Computed values

formula  symmetry  case  functional  remark  result
baddeleyite (ZrO2)  -  Cu on the Zr site, spin magnetic moments of 0 and 1 μB in charge states -1 and -2, respectively  r2SCAN meta-GGA  the spin is unsure; this method missed its lab check  (−1/−2) charge transition level above the VBM 1.23 eV; (−1/−2) charge transition level below the CBM 2.92 eV
GaN  -  pair made of B on the Ga site and Li on the Ga site, spin magnetic moments of 0 and 1 μB in charge states 0 and -1, respectively  HSE06 hybrid DFT  the same atoms are lower as another defect  (0/−1) charge transition level above the VBM 0.71 eV; (0/−1) charge transition level below the CBM 2.50 eV
HfZrO4  Pc  S on O's site, on the O site with 1 Hf + 2 Zr neighbours at a mean 2.11 Å, net spin 0 μB at charge 0 and 1 μB at charge -1, in a metastable form at charge 0  HISS  this method missed its lab check  (0/−1) charge transition level above the VBM 6.03 eV; (0/−1) charge transition level below the CBM 0.46 eV
ordered Sc0.125Al0.875N  Cm  Nb on the Al site, ordered alloy, Wyckoff position 2a, coordinated by 4 N at an average distance of 1.91 Å  r²SCAN with HSE06 band edges  less sure for a partly filled d or f shell; the host's gap may be too narrow  (+2/+1) charge transition level above the VBM 2.95 eV; (+2/+1) charge transition level below the CBM 2.39 eV; (+1/0) charge transition level above the VBM 3.54 eV; (+1/0) charge transition level below the CBM 1.80 eV; (0/−1) charge transition level above the VBM 4.80 eV; (0/−1) charge transition level below the CBM 0.54 eV